Calculated properties

| Formula | Symmetry | Theory | Remark | Result |
|---|---|---|---|---|
| AlTaO4 (aluminum tantalum oxide) | #109 | HSE06 | - | calculated energy band gap 4.35 eV |
| CoRh2Si2 | P-3m1 | r2SCAN | - | formation energy from the elements -0.66 eV atom⁻¹ |
| MgCr2ZrTe5 | P63mc | r2SCAN+rVV10 | the magnetic order is undecided | largest atomic magnetic moment 3.85 μB; magnetisation μ0M 0.37 T; Fermi-level spin polarization magnitude 64 %; energy of the lowest non-ferromagnetic order relative to the ferromagnetic state 3 meV per magnetic atom |
| SrMgFe2 | Cmmm | r2SCAN | - | average volume per atom 23.7 Å³/atom |
| YPdPt6Al4 | I-4m2 | r2SCAN | - | net magnetic moment μ 0.00 μB/atom |
| BaMn2O4 (barium manganese oxide) | #88 | r2SCAN | - | calculated energy band gap 2.15 eV |
| Bi4O5S | #2 | r2SCAN+rVV10 | - | density 8.60 g/cc; signed distance to the hull of all other phases (positive above) 59 meV/atom; cohesive energy of the solid 3.92 eV atom⁻¹ |
| Al6ON3 | #156 | r2SCAN | - | formation energy from the elements -1.46 eV atom⁻¹ |